According to HSE06, Ca<sub>3</sub>MgMnO<sub>6</sub> [R-3c] has a computed minimum direct band gap of 4.49 eV.
At the r2SCAN level, MgIn2O4 [P4122] shows an energy offset between the first and second valence bands of 0.00 eV.